DFT results

Q: What does an optimally tuned hybrid with spin-orbit coupling give for wurtzite-derived Mg₂SbN₃?
A: The calculated electronic band gap is 3.21 eV.

Q: What does DFT-r2SCAN give for Gd₃GaO (Pnma)?
A: The bulk elastic modulus is 81 GPa.

Q: What does DFT (LDA) give for Y4NiS3 (R-3m)?
A: The calculated electronic band gap is 0.00 eV.

Task: estimate the r2SCAN+rVV10 result for Pd₂SbPo (P6̄m2).
Answer: mass per unit volume 10.32 g/cm^3, E_coh 3.88 eV/atom and density of states at the Fermi energy 0.46 per eV per atom

Q: What does a calculation of the electrons' pair interaction (RPA screening on LDA's bands, with Morel-Anderson retardation) give for LaMg4Ni (P-62m)?
A: The Morel–Anderson pseudopotential for 25 meV phonons is 0.19.

Q: What does Meep, on r2SCAN+rVV10 give for Y₅SbSe₄ (Immm)?
A: The ER of the wire-grid polarizer (WGP) at 365 nm is 11.6 dB and the wire-grid polarizer transmittance at 365 nm is 71 %.

Q: What does r2SCAN+rVV10 give for the (230) surface of Ag3SbS4 (Pmn21)?
A: The E_surf is 0.37 J/m^2.

Task: estimate the HSE06+D3 result for cadmium selenide (P3₂21) (remark: with a line 84% as strong at 140 cm⁻¹).
Answer: wavenumber of the most intense infrared band calculated with HSE06 158 cm⁻¹

Task: estimate the the Bethe-Salpeter equation for an X-ray absorption spectrum (on r2SCAN's bands) result for Tb₂CF₂ (P3̄m1).
Answer: σ_abs at the first C K-edge XAS peak (BSE) 2.40 Mb

Task: estimate the strained cells' stresses (r2SCAN+rVV10) result for Nb₂S₉ (P1̄).
Answer: longitudinal elastic modulus (AMSET input) 37 GPa

Task: estimate the r2SCAN+U, with HSE06's ε∞ result for Cu5V2O10 (P21/c).
Answer: total (electronic + ionic) dielectric constant 11.5

Q: What does r2SCAN's harmonic phonons give for normal spinel magnesium aluminate?
A: The band-gap ZPR (fixed lattice, r2SCAN phonons) is -702 meV and the band gap renormalization at room temperature (fixed lattice, r2SCAN phonons) is -772 meV.